Simulation summary

[DFT-r2SCAN] PtPd in No. 187: density of states within about 0.2 eV of the Fermi level = 1.850 states/eV per atom, mean Fermi velocity = 3.041 10⁵ m/s
[DFT-HSE06] (110)-oriented AuSn5P4 surface in No. 139, 11.1 Å thick layer: density of states within about 0.2 eV of the Fermi level = 0.333 states/eV per atom
[DFT-HSE06] (11-20)-oriented ZrTiAs2 surface in No. 186, 3.7 Å thick layer: density of states within about 0.2 eV of the Fermi level = 0.358 states/eV per atom
[mBEEF] (110)-oriented Ba2IrO6 surface in No. 225, 11.4 Å thick layer: density of states within about 0.2 eV of the Fermi level = 0.798 states/eV per atom
[DFT-r2SCAN] BaCoSi2 in Pmmn, (100) surface, 7.7 Å film: density of states within about 0.2 eV of the Fermi level = 0.825 states/eV per atom
[DFT-r2SCAN] Au7Ag2In2 in C2/m, (110) surface, 12.4 Å film (remark: doubtful: the cells may differ in a second way, such as a distortion that only some of them made, so their differences needn't come from the stated change): density of states within about 0.2 eV of the Fermi level = 0.361 states/eV per atom
[WC] FeAl6Ge2 in No. 189: density of states within about 0.2 eV of the Fermi level = 0.303 states/eV per atom
[rVV10] ZrVSnSe6 in No. 8: density of states within about 0.2 eV of the Fermi level = 0.544 states/eV per atom, spin polarisation near the Fermi level = 53.19 %, largest spin moment on one atom = 1.130 μB
[AM05] TiMnFePt in F-43m, (110) surface, 8.5 Å film (remark: doubtful): density of states within about 0.2 eV of the Fermi level = 0.869 states/eV per atom, spin polarisation near the Fermi level = -5.37 %, largest spin moment on one atom = 3.546 μB
[vdW-DF3-opt1] (110)-oriented Pd2AuZn surface in No. 225, 11.0 Å thick layer: density of states within about 0.2 eV of the Fermi level = 0.268 states/eV per atom
[DFT (LDA)] InVO4, thin film exposing the (001) face, thickness ~7 Å, S replacing the outermost O atoms: density of states within about 0.2 eV of the Fermi level = 0.404 states/eV per atom, spin polarisation near the Fermi level = 36.48 %, largest spin moment on one atom = 0.918 μB
[DFT-PBEsol] (100)-oriented Pt5Cu2Ga surface in No. 55, 10.7 Å thick layer: density of states within about 0.2 eV of the Fermi level = 0.749 states/eV per atom
[DFT-r2SCAN] (10-10)-oriented Zr6GeSb2 surface in No. 189, 6.5 Å thick layer: density of states within about 0.2 eV of the Fermi level = 0.961 states/eV per atom
[DFT-r2SCAN] (100)-oriented BaAg2InSe4 surface in No. 121, 7.2 Å thick layer: density of states within about 0.2 eV of the Fermi level = 0.807 states/eV per atom
[DFT-PBEsol] (110)-oriented LaSc2Ni surface in No. 123, 11.4 Å thick layer: density of states within about 0.2 eV of the Fermi level = 1.345 states/eV per atom
[HISS] (100)-oriented InAlAsSb surface in No. 59, 7.5 Å thick layer (remark: doubtful): density of states within about 0.2 eV of the Fermi level = 0.342 states/eV per atom
[MGGAC] (11-20)-oriented Bi2SbTe surface in No. 166, 6.9 Å thick layer: density of states within about 0.2 eV of the Fermi level = 0.432 states/eV per atom
[TM] HfZr2STe5 in Cm, sheet, 2 layers: density of states within about 0.2 eV of the Fermi level = 0.222 states/eV per atom
[DFT-r2SCAN] (10-10)-oriented La3RhIn3Sn2 surface in No. 189, 13.3 Å thick layer: density of states within about 0.2 eV of the Fermi level = 0.506 states/eV per atom
[rVV10] (10-10)-oriented Zr3Co2PtAl3 surface in No. 189, 18.0 Å thick layer: density of states within about 0.2 eV of the Fermi level = 0.733 states/eV per atom
[DFT-r2SCAN] (10-10)-oriented UPdSn surface in No. 194, 12.8 Å thick layer: density of states within about 0.2 eV of the Fermi level = 0.808 states/eV per atom, spin polarisation near the Fermi level = 39.06 %, largest spin moment on one atom = 2.509 μB
[DFT-PBEsol] RhCo, (110) film, about 9 Å thick ({100} on the underlying cubic axes), with Al for the outermost Co: density of states within about 0.2 eV of the Fermi level = 1.390 states/eV per atom, spin polarisation near the Fermi level = -22.22 %, largest spin moment on one atom = 1.755 μB
[DFT-PBEsol] (001)-oriented Ag4TeO5 surface in No. 87, 5.9 Å thick layer: density of states within about 0.2 eV of the Fermi level = 0.247 states/eV per atom
[DFT-HSE06] Ca3Zn in Pnma, (010) surface, 14.9 Å film: density of states within about 0.2 eV of the Fermi level = 0.833 states/eV per atom